{"formula": "gas-phase dissociative ionization e⁻ + AsH2(OiPr) → AsH2⁺ + OiPr + 2 e⁻", "xc": "PBE0-D3(BJ)//ωB97X-D3(BJ)", "remark": "not checked against measurements", "thermochemical reaction threshold ΔE(0 K) [eV]": 12.20}
{"formula": "gas-phase dissociation GaMe2(CF3)⁺ → GaMe2 + CF3⁺", "xc": "ωB97M-V//ωB97X-D3(BJ)", "remark": "not checked against measurements", "dissociation energy (T = 0 K) [eV]": 3.24}